DFT results

Within GFN1-xTB (tight binding), trigonal Bi<sub>6</sub>Te<sub>5</sub>Se [P3m1] (remark: without LO-TO splitting) is found to have a highest zone-center phonon frequency of 205 cm⁻¹.